First-principles data

A C atom (in C10H25HfN2O; bonded to 2 H, N and C; one of 2 alike) of the adsorbed product of the step O-Hf(NEtMe)3* + tBuOH → O-Hf(NEtMe)2(OtBu)* + HNEtMe (earlier: Hf(NEtMe)4 binds at O-H and loses NEtMe as HNEtMe) on α-cristobalite SiO₂(101) with 4.9 Q³ silanols/nm² (θ = 0.61 nm⁻²) was studied in r2SCAN ΔSCF on r2SCAN+rVV10 geometries (remark: not checked against measurements; the product may have lower forms), where its C 1s core-level shift with respect to C bound to 2 H, N and C in gaseous TEMAH equals -0.26 eV, its initial-state part of the C 1s shift (relative to C bonded to 2 H, N and C in gaseous Hf(NEtMe)4) equals 0.35 eV and its final-state (screening) part of the C 1s shift (relative to C bonded to 2 H, N and C in gaseous Hf(NEtMe)4) equals -0.61 eV.